compound  space group  functional  remark  net magnetic moment [μB/atom]
GdPd2O4  I41/a  DFT-r2SCAN  the magnetic order is undecided  0.0
Ag3V4O12  P2/c, No. 13  r2SCAN+U  the magnetic order is undecided  0.1
Cd3InSbTe3  R3m, No. 160  r2SCAN+rVV10  -  0.0
HfPdCuIn  F-43m  DFT-r2SCAN  -  0.0
FeZn6  Fm-3m, No. 225  DFT-r2SCAN  -  0.0
strontium zinc tungstate (Sr2ZnWO6)  P2_1/c, No. 14  r2SCAN+rVV10  -  0.0
Mg8Hg16Cd7ZnS32  I-42m, No. 121  HSEsol  -  0.0
Y4CuTe3  Cmmm, No. 65  r2SCAN+rVV10  -  0.0
CoSi31B16P16  C2  DFT-r2SCAN  the magnetic order is undecided  0.0
ZrW17Se36  P-6m2  r2SCAN+rVV10  -  0.0
rhombohedral antimony(III) selenide  -  optB86b-vdW  -  0.0
Nb2CAs MAX phase  -  r2SCAN+rVV10  -  0.0
Ba2MnTe3  Pnma, No. 62  r2SCAN+rVV10  -  0.0
Fe2Co3Ge  P-3m1, No. 164  DFT-r2SCAN  -  1.8
Nd3S2I5  Pnma, No. 62  r2SCAN+rVV10  4f moments left out  0.0
Cs8MnAu8I15Br8  P1  r2SCAN+rVV10  the magnetic order is undecided  0.1